compound & symmetry & case & theory & remark & Si-29 contact hyperfine constant [MHz] & anisotropic ²⁹Si hyperfine constant b (A∥ = a + 2b) [MHz] \\
\hline
4H-SiC & #186 & C$_{Si}$–Mg$_{Si}$ center, 4H polytype, charge 0, spin 1, on the hexagonal site of Si and the quasi-cubic site of Si, about C1 symmetry, nucleus: Si with 4 C at 1.86 to 1.89 Å, 1.86 Å from the atom with the most spin & HSE06 & the ground state is unsure; the isotropic part lacks core polarization & 16.3 & 0.38 \\
diamond cubic Si & #227 & Vac$_{Si}$–Li$_{i}$ center, charge +1, spin 1, about C3v symmetry, nucleus: Si with 4 Si at 2.35 to 2.36 Å, 3.69 Å from the atom with the most spin, mean of 6 alike & r²SCAN on HSE06 geometries & the isotropic part lacks core polarization & -9.30 & -2.28 \\